First-principles data

According to r2SCAN+rVV10, K2Tl2Te2Se in C2/m has an interband ε2 (3 eV) of 5.0 and an interband ε2 (5 eV) of 7.6.